inverse Heusler Fe<sub>2</sub>CoAl(110) slab, 8.0 Å film | optB88-vdW (remark: doubtful: it includes the strain energy of another functional's geometry) | surface energy: 2.48 J/m²